Simulation summary

1. ZnₓCd₁₋ₓTe (x = 0.0625)–HgₓMg₁₋ₓTe (x = 0.25) heterointerface on a (001) CdTe substrate: HSE06 + SOC electron barrier from the first layer into the second 0.198 eV, hole barrier from the first layer into the second 0.332 eV, calculated first layer's gap 1.268 eV, calculated second layer's gap 1.799 eV
2. crystalline TaAlN2 on amorphous Al2O3 with 4.5 O/nm² between them: r2SCAN with HSE06 band edges (remark: a learned potential made the glass; doubtful) hole barrier 4.343 eV
3. Cmcm DyCl3(001) on P21/m HfS3(001): r2SCAN+rVV10 with HSE06 band edges (remark: 4f levels left out) valence offset (film less substrate) -2.01 eV, conduction offset (film less substrate) 0.84 eV
4. TaAs₂(100) [C2/m] on Si₃N₄(10-10) [P31c]: r2SCAN+rVV10 with HSE06 band edges (remark: this method failed a lab check: a barrier's change between two metals on one substrate) electron barrier 4.13 eV, hole barrier 2.01 eV
5. Ir(111) [Fm-3m] on MoS₂(0001) [P6₃/mmc]: r2SCAN+rVV10 with HSE06 band edges (remark: this method failed a lab check: a barrier's change between two metals on one substrate) electron barrier 0.66 eV, hole barrier 0.78 eV
6. Fe(110)/YOF(0001) interface: r2SCAN+rVV10 (remark: this method failed a lab check: a work of adhesion's change between two substrates) work of separation 0.56 J/m², work of adhesion (at most twice the metal's surface energy) 0.56 J/m², contact angle 143 degrees
7. CrSi₃ on an a-Al₂O₃ substrate: r2SCAN with HSE06 band edges (remark: a learned potential made the glass; doubtful) hole barrier 4.141 eV
8. GaN with an a-Ti₀.₆Tb₀.₄O₁.₈ overlayer: r2SCAN with hybrid band edges (remark: a learned potential made the glass; this method failed a lab check: barrier for electrons; 4f levels left out) electron barrier 1.05 eV
9. ZrRu(100) [Pm-3m] deposited on YSe(100) [Fm-3m]: r2SCAN+rVV10 work of separation 2.54 J/m², shortest distance across 2.49 Å, contact potential 1.31 eV
10. YPt₃(111) [Pm-3m] deposited on TiSi₂(010) [Fddd]: r2SCAN+rVV10 work of separation 3.67 J/m², shortest distance across 2.34 Å, contact potential -0.15 eV
11. LuPd(110) [Pm-3m] deposited on RbErO₂(0001) [R-3m]: r2SCAN+rVV10 shortest distance across 3.89 Å, interface dipole 2.02 eV
12. crystalline Ta₃Be on an a-HfO₂ substrate, with 4.5 interfacial O atoms per nm²: r2SCAN with HSE06 band edges (remark: a learned potential made the glass; doubtful) hole barrier 4.114 eV
13. CuSbS₂(100) [Pnma] deposited on RbDyO₂(10-14) [R-3m]: r2SCAN+rVV10 work of separation 0.61 J/m², shortest distance across 1.99 Å, interface dipole 1.98 eV
14. SnO₂(100) [P4₂/mnm] covered by SmSI(0001) [R-3m]: r2SCAN+rVV10 with HSE06 band edges (remark: 4f levels left out) valence offset (film less substrate) 2.35 eV, conduction offset (film less substrate) 2.67 eV
15. CuZn(110)/MgSiN₂(010) interface: r2SCAN+rVV10 spacing 1.88 Å
16. MgAl₂O₄(110) [Fd-3m] deposited on FeCo(110) [Pm-3m]: r2SCAN+rVV10 (remark: this method missed its lab check) static permittivity of the film along the normal 7.92